Cu2 Se3 Sn1 Te1 Zn1 (space group Cm, monoclinic) by WC → DOS within ~0.2 eV of E_F 0.090 states/eV per atom